First-principles data

H_i defect in amorphous In-Si oxide, cation ratio In:Si = 5:1, simulation cell of 155 atoms, sample ID 2 by r²SCAN + transition-state theory (remark: a learned potential made the glass; the activation energy is too high, to judge by measurements on In-Ga-Zn oxides) → Ea(D) of the defect (q = +1, 100–400 °C) 1.09 eV, Arrhenius pre-exponential of the diffusivity as log10(D0 in cm²/s), q = +1, T = 100–400 °C -2.4